Simulation summary

- Ag2GeS3 (Cc), (010) surface, 18.1 Å film: DFT (PBEsol) electron affinity (EA) 4.92 eV
- Ba<sub>2</sub>HgSbBi(100) slab (Cmc2<sub>1</sub>), 9.8 Å film: DFT (PBEsol) electron affinity (EA) 2.92 eV
- Y5P4Sb (R-3m), (11-20) surface, 4.0 Å film: DFT (PBEsol) electron affinity (EA) 3.51 eV
- SnSe<sub>2</sub> (R-3m), free-standing 2D crystal, 1 layer: DFT-LDA electron affinity (EA) 5.48 eV; vs observed: SnSe2 (P-3m1): electron affinity 5.18 eV (n-type)
- IrP2 (P21/c), (010) surface, 11.6 Å film: DFT (PBEsol) electron affinity (EA) 5.10 eV
- Zr<sub>2</sub>S<sub>3</sub>Se (Pmn2<sub>1</sub>), free-standing 2D crystal, 4 layers: r2SCAN+D3(BJ) (remark: doubtful) electron affinity (EA) 5.46 eV
- SnZnS<sub>2</sub>, In<sub>Zn</sub> in a sheet, 1 in 8: GAM (remark: doubtful) electron affinity (EA) 4.57 eV
- HfSSe, sheet: r2SCAN meta-GGA electron affinity (EA) 4.96 eV
- SnZnO<sub>2</sub>(001) slab (P-1), 4.4 Å film: HSE06 hybrid DFT electron affinity (EA) 2.69 eV
- RaAgPoF(100) slab (P4/nmm), 7.0 Å film: r2SCAN meta-GGA electron affinity (EA) 2.23 eV
- Bi2S2Se (Immm), (100) surface, 12.2 Å film: DFT (PBEsol) electron affinity (EA) 4.02 eV
- WMo<sub>2</sub>Se<sub>4</sub>Te<sub>2</sub>, free-standing 2D crystal: MS0 (remark: doubtful) electron affinity (EA) 4.17 eV
- Hf<sub>4</sub>ZrSe<sub>10</sub> (C2/m), free-standing 2D crystal, 1 layer: r2SCAN+D3(BJ)-ATM electron affinity (EA) 4.97 eV
- RbAuSe (Cmcm), (100) surface, 10.1 Å film: DFT (PBEsol) electron affinity (EA) 2.53 eV
- RbHS (R3m), (11-20) surface, 10.3 Å film: r2SCAN meta-GGA electron affinity (EA) 1.28 eV
- Sc<sub>4</sub>C<sub>2</sub>SSe(11-20) slab (P-6m2), 5.2 Å film: r2SCAN meta-GGA electron affinity (EA) 3.52 eV
- Bi<sub>2</sub>AsS<sub>2</sub>(010) slab (C2/m), 6.1 Å film: DFT (PBEsol) electron affinity (EA) 4.49 eV
- KPdH (Cmcm), (100) surface, 10.9 Å film: HISS+SOC electron affinity (EA) 2.07 eV
- In2HfO5, (001) film, about 11 Å thick (on the ordered crystal's own axes): r2SCAN meta-GGA electron affinity (EA) 3.74 eV
- IrInO<sub>4</sub>(110) slab (I4<sub>1</sub>md), 9.3 Å film: optB88-vdW electron affinity (EA) 6.30 eV
- HgGeSe(010) slab (P2<sub>1</sub>/m), 5.9 Å film: DFT-LDA electron affinity (EA) 4.13 eV
- scheelite-type KTcO<sub>4</sub>(001) slab (I4<sub>1</sub>/a), 12.6 Å film: DFT (PBEsol) electron affinity (EA) 4.27 eV
- Ba<sub>2</sub>Zn<sub>2</sub>SiSn(11-20) slab (P-6m2), 4.5 Å film: DFT-LDA electron affinity (EA) 2.07 eV
- K3BP2 (C2/c), (110) surface, 6.2 Å film: r2SCAN meta-GGA electron affinity (EA) 1.24 eV